Calculated properties

Au₅ScSi (P4/mmm, No. 123); MACE-MPA-0 (machine-learned potential); lowest optical phonon at the zone centre (negative if imaginary): 50.03 cm⁻¹
GaInCuAuSe₄ (I4̄, No. 82); PET-OMat-S (machine-learned potential); volume: 25.4 Å³ per atom
NbMo₂VC₄ (Cmmm, No. 65); HSE06 hybrid DFT; volume: 10.0 Å³ per atom
Zn₇S₂Se₂Te₃ (R3m, No. 160); r2SCAN meta-GGA; volume: 24.2 Å³ per atom
Heusler ZnNi₂Ge; MACE-MPA-0 (machine-learned potential); formation energy: -0.23 eV per atom
Zr₆CN₅ (P3̄m1, No. 164); DFT (PBEsol); density of states within about 0.4 eV of the Fermi level: 0.301 states/eV per atom; shear modulus (Hill average): 164.9 GPa; Young's modulus (Hill average): 409.1 GPa; elastic constant C11: 468.7 GPa; elastic constant C12: 148.2 GPa; elastic constant C13: 173.9 GPa
Y₂OH₄ (R3̄m, No. 166); r²SCAN+D3(BJ) (remark: without LO-TO splitting); highest zone-center phonon frequency: 1509 cm⁻¹
Y₂N (P3̄m1, No. 164); r²SCAN+rVV10; formation energy: -1.28 eV per atom
ordered InP₀.₂As₀.₈ (I4̄m2, No. 119); SevenNet-l3i5+D3(BJ) (machine-learned potential); lowest optical phonon at the zone centre (negative if imaginary): 39.79 cm⁻¹
InSbS₄ (P2/m, No. 10); optPBE-vdW (remark: doubtful: the gap is so narrow that the bands may be inverted); mean electron effective mass: 0.53 electron masses
Zn₄BeSeTe₄ (Imm2, No. 44); r2SCAN meta-GGA; mean electron effective mass: 0.15 electron masses
LiRuO3 (P21/m); r2SCAN meta-GGA; formation energy: -1.35 eV per atom